Computed values

Crystal & Symmetry & System & Theory & Remark & Result \\
\hline
orthorhombic Sc-Mn-Ga compound Sc6MnGa5 & Immm & Lu atom occupying a Sc lattice site (next to 6 Ga, 2 Mn and 6 Sc), 1 out of 12 & DFT-HSE06 & - & DOS near E_F (about ±0.4 eV) 0.286 states/eV per atom \\
tetragonal SrRu2GeAs & I4mm & Cu atom occupying a Ru lattice site, 1 out of 10 & DFT-PBEsol & - & DOS near E_F (about ±0.4 eV) 0.437 states/eV per atom \\
monoclinic ordered Zr0.5Ti0.5Se2 & P2/m & Pt atom occupying a Ti lattice site, 1 out of 4 & DFT-r2SCAN & - & DOS near E_F (about ±0.4 eV) 0.152 states/eV per atom \\
hexagonal nickel palladium silicide (NiPdSi) & P-62m & - & DFT-PBEsol & - & DOS near E_F (about ±0.4 eV) 0.364 states/eV per atom; G_H 43.33 GPa; single-crystal elastic constant C11 270.9 GPa; single-crystal elastic constant C12 218.9 GPa; single-crystal elastic constant C13 183.6 GPa; single-crystal elastic constant C33 183.9 GPa \\
cubic Ca-Y-Ir compound CaYIr4 & F-43m & - & vdW-DF-cx & - & DOS near E_F (about ±0.4 eV) 0.804 states/eV per atom \\
hexagonal Y-Pt-In compound Y6PtIn2 & P-62m & Ta atom occupying an Y lattice site (14-fold site), 1 out of 18 & DFT-PBEsol & - & DOS near E_F (about ±0.4 eV) 1.270 states/eV per atom \\
rhombohedral Cr-Rh-Ga compound CrRh4Ga3 & R-3m & neutral Ga monovacancy (14-fold site), simulation box of 32 atoms & DFT-PBEsol & - & DOS near E_F (about ±0.4 eV) 0.572 states/eV per atom; spin polarization near E_F 58.23 %; net magnetic moment of the simulation cell (spin only) 11.05 μ_B; maximum atom-resolved spin moment 2.545 μ_B \\
cubic Ni-Au-In compound Ni4AuIn & F-43m & neutral Ni monovacancy, simulation box of 24 atoms & DFT-HSE06 & - & DOS near E_F (about ±0.4 eV) 0.322 states/eV per atom; maximum atom-resolved spin moment 0.713 μ_B \\
Ca2Pd3AuSi4 & P-4m2 & - & BEEF-vdW & - & DOS near E_F (about ±0.4 eV) 0.467 states/eV per atom \\
cubic Ti-In compound Ti3In & Pm-3m & Au atom occupying an In lattice site, 1 out of 8 & DFT-PBEsol & - & DOS near E_F (about ±0.4 eV) 1.286 states/eV per atom \\
hexagonal close-packed Ru & - & Au at a substitutional site, 1 out of 36 & r²SCAN+rVV10 & - & DOS near E_F (about ±0.4 eV) 0.756 states/eV per atom \\
rhombohedral Mg-Ru-Ga compound Mg2RuGa3 & R-3m & - & r²SCAN+D3(BJ) & - & DOS near E_F (about ±0.4 eV) 0.370 states/eV per atom \\
MgLa2Ni3Sb4 & P-4m2 & neutral Ni-on-Sb antisite (site 3 of 3), 30-atom cell & DFT-r2SCAN & - & DOS near E_F (about ±0.4 eV) 0.445 states/eV per atom \\
tetragonal niobium chromium nitride (NbCrN) & P4/nmm & Cu atom occupying a Cr lattice site, 1 out of 8 & DFT-PBEsol & - & DOS near E_F (about ±0.4 eV) 0.465 states/eV per atom \\
Ca2Ir2RuAu & C2/m & - & r²SCAN+rVV10 & - & DOS near E_F (about ±0.4 eV) 0.785 states/eV per atom \\
trigonal tantalum titanium tin selenide (TaTi2Sn2Se10) & P3m1 & P atom occupying a Se lattice site (site 9 of 10), 1 out of 30 & optB88-vdW & - & DOS near E_F (about ±0.4 eV) 0.396 states/eV per atom \\
tetragonal Rh-Pt compound RhPt3 & I4/mmm & - & DFT-r2SCAN & - & DOS near E_F (about ±0.4 eV) 1.556 states/eV per atom \\
La3S4 & I-43d & Br substituting for S, 1 in 16 & vdW-DF2 & doubtful: the average over energy may be far from the value at the Fermi level itself, and can even change the other way & DOS near E_F (about ±0.4 eV) 0.742 states/eV per atom \\
trigonal ordered HfTaS0.5Se3.5 & P3m1 & neutral Hf monovacancy (site 1 of 2), simulation box of 36 atoms & rVV10 & - & DOS near E_F (about ±0.4 eV) 0.484 states/eV per atom \\
monoclinic Mg-Y-Co compound Mg3Y2Co2 & P2/m & - & r²SCAN+rVV10 & - & DOS near E_F (about ±0.4 eV) 0.760 states/eV per atom \\
trigonal Cu-Al compound Cu2Al3 & P-3m1 & - & OFR2 & - & DOS near E_F (about ±0.4 eV) 0.256 states/eV per atom \\
monoclinic Au-Cu compound Au5Cu7 & C2/m & neutral Au monovacancy (next to 2 Au and 10 Cu), simulation box of 36 atoms & DFT-HSE06 & - & DOS near E_F (about ±0.4 eV) 0.230 states/eV per atom \\
tetragonal Cs2TaBr4I2 & I4/mmm & - & r²SCAN+SOC & doubtful: a missing or small moment may come from starting with too little spin, or none & DOS near E_F (about ±0.4 eV) 0.638 states/eV per atom \\
C14 MgIr2 & - & - & DFT-HSE06 & - & DOS near E_F (about ±0.4 eV) 0.547 states/eV per atom \\